Cd3Zn3SSe5 in P3m1 was studied in DFT (PBE), where its theoretical largest energy gap near the Fermi level equals 0.686 eV and its theoretical energy gap between occupied and unoccupied states equals 0.686 eV.
Within DFT (PBEsol), ordered Hg0.25Zn0.75Se in Cm is found to have an enthalpy of formation of -0.53 eV atom⁻¹.
Within DFT (LDA), a freestanding sheet of CdPO3 is found to have a valence band maximum below the vacuum level of 7.85 eV.
Within DFT (PBEsol), the (001) surface of Ni in Fm-3m (15.8 Å film) (remark: doubtful: it includes the strain energy of another functional's geometry) is found to have a surface energy per unit area of 2.60 J/m². In experiments on Ni (Fm-3m), the mean surface energy is 2.3 J/m².
A (110) slab of Li2AgIn intermetallic in F-43m (4.6 Å thick) was studied in DFT (PBEsol), where its mean nearest-neighbour distance equals 2.714 Å, its distance between the top and bottom atomic planes of the slab equals 2.862 Å and its shortest interatomic distance d_min equals 2.687 Å.
Within DFT (PBEsol), the (11-20) surface of SnSi4C3Ge2 in P3m1 (3.5 Å film) is found to have a surface energy per unit area of 0.63 J/m².
ordered MgSe0.5S0.5 in Cm was studied in DFT (PBE) (remark: doubtful: it includes the strain energy of another functional's geometry), where its formation energy referenced to the P63mc phases of MgSe and MgS equals 3.809 meV per atom.
The neutral S vacancy (site 1 of 2) in ordered Al0.5In1.5S3 in R3 (30 atoms/cell) was studied in DFT (PBEsol), where its average outward relaxation of the first-neighbor shell around the defect equals -0.066 Å and its maximum host-atom displacement equals 1.069 Å.
Ga4SeS3 in P3m1 was studied in PBE+D3(BJ), where its unit-cell parameter a equals 3.652 Å and its unit-cell edge length c equals 15.59 Å.
FePdNi intermetallic in Imm2 was studied in BLYP, where its theoretical electronic band gap equals 0.00 eV.
Within rVV10, the (110) chalcopyrite copper gallium selenide surface (7.9 Å thick) is found to have a valence band maximum below the vacuum level of 5.22 eV.
Within MACE-MPA-0 (machine-learned potential), a (11-20) slab of scandium yttrium aluminum nitride (ScYAlN3) in P3m1 (4.7 Å thick) is found to have a surface energy per unit area of 2.12 J/m².
ordered W0.5Mo0.5Si2 in Cmmm was studied in DFT (r2SCAN), where its N(E) within ~0.4 eV of E_F equals 0.093 states/eV per atom.
A (110) film of CoAl (about 8 Å thick) was studied in DFT (LDA), where its theoretical electronic band gap equals 0.00 eV.
A neutral Si self-interstitial in ordered Ge0.375Si0.625 in Pm (32-atom simulation cell, Ge-rich chemical potentials) was studied in DFT (r2SCAN) (remark: doubtful: it includes the strain energy of another functional's geometry), where its formation energy equals 4.09 eV.
Ga4TeS3Se2 in P1 was studied in DFT (PBE) (remark: doubtful), where its orientationally averaged effective hole mass (harmonic average) equals 0.387 mₑ.